Calculated properties

| Compound | Symmetry | Case | Method | Remark | Isotropic ⁶⁹Ga hyperfine coupling a [MHz] | Axial ⁶⁹Ga hyperfine coupling b (A∥ = a + 2b) [MHz] |
|---|---|---|---|---|---|---|
| wurtzite GaN | P63mc | Cd on Ga's site next to Si on Ga's site, charge +1, spin 1/2, about C1 symmetry, nucleus: Ga with 4 N at 1.93 to 1.95 Å, 1.95 Å from the atom with the most spin, the higher in isotropic coupling's size of 2 such | HSE06 | the isotropic part lacks core polarization | -86.2 | 1.23 |